DFT results

BHOC(CF<sub>3</sub>)(CHC(CF<sub>3</sub>)(O))/Cu(111) was studied in rev-vdW-DF2, where its nearest-neighbour B_ads–Cu_surf distance equals 2.13 angstrom, its nearest-neighbour C_ads–Cu_surf distance equals 2.07 angstrom, its nearest-neighbour O_ads–Cu_surf distance equals 2.08 angstrom, its d(B–H) in the adsorbate equals 1.23 angstrom, its d(B–O) in the adsorbate equals 1.36 angstrom and its longest O-C bond length in the adsorbate equals 1.43 angstrom.